DFT results

We ran r²SCAN+SOC on a neutral Ti-on-Nb antisite in Ti4NbN4 (space group I4/m) (36-atom cell) and found that its average DOS within approximately ±0.4 eV of the Fermi level is 0.447 states/eV per atom.
We ran r²SCAN+rVV10 on inverse Heusler Mn2CoGe (space group F-43m, cubic) and found that its average DOS within approximately ±0.4 eV of the Fermi level is 0.938 states/eV per atom, its near-EF spin polarization is -46.93 % and its maximum site-projected spin moment is 3.039 Bohr magnetons.
When LuPtAl (space group Pnma, orthorhombic) is calculated with r²SCAN+SOC, the average DOS within approximately ±0.4 eV of the Fermi level is 0.422 states/eV per atom.
We ran r²SCAN-L on a Se substitutional on I in Mo3S3I (space group R-3, rhombohedral) (1 out of 4) and found that its average DOS within approximately ±0.4 eV of the Fermi level is 0.625 states/eV per atom.
We ran PBEsol on Pd9In2Sb (space group P4/mmm, tetragonal) and found that its average DOS within approximately ±0.4 eV of the Fermi level is 0.602 states/eV per atom.
We ran rev-vdW-DF2 on NbMoWSSe5 (space group Cm) and found that its average DOS within approximately ±0.4 eV of the Fermi level is 0.397 states/eV per atom and its formation energy referenced to the Cm phases of NbMo2SSe5 and NbW2SSe5 is -1.296 meV atom⁻¹.
We ran HISS on a Hg substitutional on Ga in SrPtGa (space group P6_3/mmc, hexagonal) (1 out of 8) and found that its average DOS within approximately ±0.4 eV of the Fermi level is 0.450 states/eV per atom.
When TiPtSTe3 (space group P3m1, trigonal) is calculated with r²SCAN+D3(BJ), the average DOS within approximately ±0.4 eV of the Fermi level is 0.526 states/eV per atom, the near-EF spin polarization is 29.09 % and the maximum site-projected spin moment is 0.224 Bohr magnetons.
When an As substitutional on Ge (5-fold site) in ZrNi2Ge3 (space group I4/mmm, tetragonal) (1 out of 12) is calculated with r²SCAN+SOC, the average DOS within approximately ±0.4 eV of the Fermi level is 0.368 states/eV per atom.
When TiCu3Al2 (space group P6_3/mmc, hexagonal) is calculated with HSEsol, the average DOS within approximately ±0.4 eV of the Fermi level is 0.368 states/eV per atom.
We ran r²SCAN on Ag4Zn3 (space group P6/mmm, hexagonal) (remark: doubtful: the cell's symmetry or starting geometry may have kept it from a lower structure) and found that its average DOS within approximately ±0.4 eV of the Fermi level is 0.316 states/eV per atom.
We ran WC on CmCd3O4 (space group Pm-3m) (remark: doubtful) and found that its average DOS within approximately ±0.4 eV of the Fermi level is 0.361 states/eV per atom and its near-EF spin polarization is -68.51 %.
When ZrTa4C3 (space group P6_3/mmc, hexagonal) is calculated with LDA, the average DOS within approximately ±0.4 eV of the Fermi level is 0.512 states/eV per atom.
When neutral antisite Ni on the P sublattice (5-fold site) in Ca2Ni3P4 (space group P-4m2, tetragonal) (supercell of 36 atoms) is calculated with r²SCAN+rVV10, the average DOS within approximately ±0.4 eV of the Fermi level is 0.521 states/eV per atom.
We ran HSE06 on a neutral Ir-site vacancy in Ca2IrB (space group R3m, rhombohedral) (supercell of 28 atoms) and found that its average DOS within approximately ±0.4 eV of the Fermi level is 0.484 states/eV per atom.
When IrPt2Al3 (space group I4/mmm, tetragonal) is calculated with PBEsol, the average DOS within approximately ±0.4 eV of the Fermi level is 0.231 states/eV per atom.